Q: What does SevenNet-0 (machine-learned potential) give for mercury manganese oxide (HgMnO₃) (Pm3̄m)?
A: The elastic constant C11 is 94.63 GPa, the elastic constant C12 is 108.8 GPa and the elastic constant C44 is 35.62 GPa.

Q: What does SevenNet-0+D3(BJ) (machine-learned potential) give for PbSiAs₂ (R3m)?
A: The elastic constant C11 is 35.48 GPa, the elastic constant C12 is 19.30 GPa, the elastic constant C13 is 26.74 GPa, the elastic constant C33 is 64.90 GPa and the elastic constant C44 is -7.71 GPa.

Task: estimate the PET-OMAD-S (machine-learned potential) result for SrNa₂GeS₄ (I4̄2m) (remark: doubtful: the cell is unstable against strain in DFT).
Answer: elastic constant C11 65.56 GPa, elastic constant C12 11.90 GPa, elastic constant C13 18.44 GPa, elastic constant C33 58.29 GPa and elastic constant C44 7.05 GPa

Task: estimate the PET-OMAD-S (machine-learned potential) result for the Mg-Ag-La compound MgAg₂La (Fm3̄m).
Answer: elastic constant C11 62.77 GPa, elastic constant C12 45.63 GPa, elastic constant C44 -7.77 GPa and maximum zone-centre phonon frequency ω_max of the modelled cell 160.5 cm-1

Task: estimate the DFT-PBE result for the Ru-Rh-Co compound RuRhCo₂ (P4/mmm).
Answer: elastic constant C11 432.9 GPa, elastic constant C12 103.8 GPa, elastic constant C13 178.6 GPa, elastic constant C33 333.4 GPa, elastic constant C44 181.1 GPa and ν_VRH 0.262

Q: What does PBE+D3(BJ) give for magnesium tin lead oxide (Mg₂SnPbO₄) (I4mm) (remark: doubtful: the cell is unstable against strain in DFT)?
A: The elastic constant C11 is 184.8 GPa, the elastic constant C12 is 7.28 GPa, the elastic constant C13 is 12.81 GPa, the elastic constant C33 is 17.52 GPa and the elastic constant C44 is -34.80 GPa.

Q: What does DFT-PBE give for the Mn-Co-Cu-Al compound MnCoCuAl (P4mm) (remark: not the ground state)?
A: The elastic constant C11 is 188.3 GPa, the elastic constant C12 is 116.6 GPa, the elastic constant C13 is 122.0 GPa, the elastic constant C33 is 175.4 GPa, the elastic constant C44 is 104.8 GPa and the ν_VRH is 0.300.

Task: estimate the PET-OMat-S (machine-learned potential) result for copper zinc hydride (CuZnH₃) (Pm3̄m).
Answer: elastic constant C11 73.77 GPa, elastic constant C12 70.52 GPa and elastic constant C44 -36.50 GPa

Q: What does MACE-MPA-0+D3(BJ) (machine-learned potential) give for magnesium tin oxide (MgSn₃O₄) (I4mm)?
A: The elastic constant C11 is 158.7 GPa, the elastic constant C12 is 15.06 GPa, the elastic constant C13 is 22.52 GPa, the elastic constant C33 is 28.18 GPa and the elastic constant C44 is 3.79 GPa.

Task: estimate the DFT-PBE result for HfSiC₂ (R3m).
Answer: elastic constant C11 282.8 GPa, elastic constant C12 90.19 GPa, elastic constant C13 94.36 GPa, elastic constant C33 360.6 GPa and elastic constant C44 -3.73 GPa

Task: estimate the SevenNet-0 (machine-learned potential) result for the Fe-Sn compound Fe₃Sn (Fm3̄m).
Answer: elastic constant C11 132.2 GPa, elastic constant C12 137.9 GPa and elastic constant C44 20.94 GPa

Task: estimate the PET-OMat-S (machine-learned potential) result for ordered Sn₁.₅Si₀.₅GeC (P3m1).
Answer: elastic constant C11 111.3 GPa, elastic constant C12 49.24 GPa, elastic constant C13 10.41 GPa, elastic constant C33 48.33 GPa, elastic constant C44 -5.67 GPa and maximum zone-centre phonon frequency ω_max of the modelled cell 713.9 cm-1

Task: estimate the SevenNet-0 (machine-learned potential) result for ordered Hf₀.₂₅Zr₀.₇₅ (P6̄m2).
Answer: elastic constant C11 103.3 GPa, elastic constant C12 85.72 GPa, elastic constant C13 93.80 GPa, elastic constant C33 91.44 GPa and elastic constant C44 13.16 GPa

Q: What does MACE-MPA-0 (machine-learned potential) give for LiSbTi₂O₆ (R3) (remark: doubtful: the cell is unstable against strain in DFT)?
A: The elastic constant C11 is 141.6 GPa, the elastic constant C12 is 56.93 GPa, the elastic constant C13 is 21.45 GPa, the elastic constant C33 is 130.2 GPa and the elastic constant C44 is -12.32 GPa.

Task: estimate the SevenNet-0 (machine-learned potential) result for In₂GeMoS₈ (I4̄m2).
Answer: elastic constant C11 1.14 GPa, elastic constant C12 4.65 GPa, elastic constant C13 3.89 GPa, elastic constant C33 37.63 GPa, elastic constant C44 -4.67 GPa and maximum zone-centre phonon frequency ω_max of the modelled cell 437.6 cm-1

Task: estimate the DFT-PBE result for the Co-Cu compound CoCu (P3̄m1).
Answer: elastic constant C11 304.3 GPa, elastic constant C12 144.1 GPa, elastic constant C13 94.97 GPa, elastic constant C33 314.8 GPa and elastic constant C44 53.69 GPa

Task: estimate the MACE-MPA-0 (machine-learned potential) result for InCu3O2 (R-3m).
Answer: elastic constant C11 59.34 GPa, elastic constant C12 50.04 GPa, elastic constant C13 29.62 GPa, elastic constant C33 43.09 GPa and elastic constant C44 -4.94 GPa

Q: What does DFT-PBE give for the Fe-Co-Pd compound Fe₂CoPd (P4/mmm)?
A: The elastic constant C11 is 267.5 GPa, the elastic constant C12 is 85.99 GPa, the elastic constant C13 is 145.7 GPa, the elastic constant C33 is 233.8 GPa and the elastic constant C44 is 92.72 GPa.

Task: estimate the CHGNet 0.3.0 (machine-learned potential) result for titanium vanadium oxide (TiVO₄) (I4̄m2).
Answer: elastic constant C11 182.9 GPa, elastic constant C12 212.8 GPa, elastic constant C13 119.0 GPa, elastic constant C33 153.8 GPa and elastic constant C44 27.34 GPa

Q: What does DFT-PBE give for Rb2ScInF6 (Fm-3m)?
A: The elastic constant C11 is 59.69 GPa, the elastic constant C12 is 19.74 GPa and the elastic constant C44 is 0.19 GPa.

Task: estimate the SevenNet-l3i5 (machine-learned potential) result for ordered Mg₀.₁₂₅Cd₀.₃₇₅Zn₀.₅O (R3̄m).
Answer: elastic constant C11 129.0 GPa, elastic constant C12 203.4 GPa, elastic constant C13 107.5 GPa, elastic constant C33 232.5 GPa, elastic constant C44 42.46 GPa and maximum zone-centre phonon frequency ω_max of the modelled cell 476.3 cm-1

Q: What does PET-OMAD-S (machine-learned potential) give for titanium gallium arsenide (Ti₂GaAs₃) (P6̄m2)?
A: The elastic constant C11 is 122.0 GPa, the elastic constant C12 is 44.43 GPa, the elastic constant C13 is 77.73 GPa, the elastic constant C33 is 104.6 GPa and the elastic constant C44 is -18.49 GPa.

Q: What does DFT-PBE give for the Mn-Pd-Ni-Al compound MnPdNiAl (P4mm)?
A: The elastic constant C11 is 162.4 GPa, the elastic constant C12 is 129.2 GPa, the elastic constant C13 is 143.2 GPa, the elastic constant C33 is 155.2 GPa, the elastic constant C44 is 94.20 GPa and the ν_VRH is 0.380.

Task: estimate the PET-MAD-S 1.6 (machine-learned potential) result for the Sr-La-In compound Sr₂LaIn (Fm3̄m).
Answer: elastic constant C11 5.90 GPa, elastic constant C12 20.11 GPa, elastic constant C44 12.49 GPa and maximum zone-centre phonon frequency ω_max of the modelled cell 108.8 cm-1

Task: estimate the PET-MAD-S 1.6 (machine-learned potential) result for Tl₃SbS₄ (I4̄3m).
Answer: elastic constant C11 42.43 GPa, elastic constant C12 12.38 GPa and elastic constant C44 -1.41 GPa

Q: What does SevenNet-l3i5+D3(BJ) (machine-learned potential) give for LaScTaNbO8 (I-4)?
A: The elastic constant C11 is 148.6 GPa, the elastic constant C12 is 192.0 GPa, the elastic constant C13 is 86.05 GPa, the elastic constant C33 is 186.8 GPa, the elastic constant C44 is 15.57 GPa and the maximum zone-centre phonon frequency ω_max of the modelled cell is 785.6 cm-1.

Q: What does PET-OMat-S (machine-learned potential) give for the Ag-W compound Ag₅W₃ (Im3̄m)?
A: The elastic constant C11 is 127.2 GPa, the elastic constant C12 is 175.4 GPa, the elastic constant C44 is 98.39 GPa and the maximum zone-centre phonon frequency ω_max of the modelled cell is 182.6 cm-1.

Q: What does MACE-MPA-0 (machine-learned potential) give for Cd (Fm-3m)?
A: The elastic constant C11 is 49.30 GPa, the elastic constant C12 is 26.03 GPa and the elastic constant C44 is -6.27 GPa.

Q: What does DFT (LDA) give for stannic oxide (SnO₂) (P3₁21)?
A: The elastic constant C11 is 25.36 GPa, the elastic constant C12 is 21.09 GPa, the elastic constant C13 is 13.41 GPa, the elastic constant C33 is 54.09 GPa and the elastic constant C44 is 2.66 GPa.

Task: estimate the DFT-r2SCAN result for scandium orthoaluminate (ScAlO₃) (R3̄c) (remark: doubtful: the cell is unstable against strain in DFT).
Answer: elastic constant C11 218.9 GPa, elastic constant C12 411.5 GPa, elastic constant C13 92.83 GPa, elastic constant C33 339.9 GPa and elastic constant C44 112.3 GPa

Q: What does DFT-PBEsol give for ordered InP₀.₂As₀.₆Sb₀.₂ (R3m) (remark: doubtful)?
A: The elastic constant C11 is 67.97 GPa, the elastic constant C12 is 61.54 GPa, the elastic constant C13 is 31.59 GPa, the elastic constant C33 is 99.04 GPa and the elastic constant C44 is 22.60 GPa.

Measurements on GaP (F-43m) find a C11 of 141 GPa, a C12 of 63 GPa (293 K), a Poisson's ratio of 0.31 (single crystal) and a longitudinal speed of sound of 6.32 km/s (298 K).
Task: estimate the DFT-PBEsol result for zincblende gallium(III) phosphide (remark: doubtful).
Answer: elastic constant C11 134.4 GPa, elastic constant C12 60.05 GPa, ν_VRH 0.241 and longitudinal sound velocity vl (polycrystalline) 6.114 km/s